DFT results

optB88-vdW//rev-vdW-DF2 run on CH3N(C)CH2* → CH3N(C)CH* + H* on Rh(111) (remark: not checked against measurements) finished: energy of reaction with all species adsorbed separately = 0.19 eV
transition-state theory on HSE06-D3(BJ)//r2SCAN+rVV10 run on AlN(0001) with three NH2 and one NH3 per four surface Al atoms, bis(tert-butylimido)bis(dimethylamido)molybdenum adsorbed, 1.00 nm² of surface per supercell (remark: not checked against measurements; crowded by its periodic images; the polar slab has an unscreened field) finished: kB T² d ln k_des/dT for molecular desorption at 250 °C = 0.93 eV, log10 of the molecular desorption rate constant in s⁻¹ at 150 °C = 7.8, log10 of the molecular desorption rate constant in s⁻¹ at 250 °C = 10.0, log10 of the molecular desorption rate constant in s⁻¹ at 350 °C = 11.4, log10 of the molecular desorption rate constant in s⁻¹ at 450 °C = 12.4